DD-PBE0 on HSE06 geometries run on wurtzite AlN (P63mc), Ga on Al's site next to Li on Al's site, charge -1, spin 1/2, about Cs symmetry, nucleus: N with 2 Al at 1.88 Å, 1 Ga at 1.93 Å and 1 Li at 2.36 Å, with the most spin finished: a_iso(¹⁴N) = 24.1 MHz, dipolar hyperfine coupling T of ¹⁴N (A∥ = A_iso + 2T) = 35.1 MHz, quadrupolar coupling constant CQ for nitrogen-14 = 5.03 MHz, atomic spin population (Voronoi partitioning) = 0.746 electrons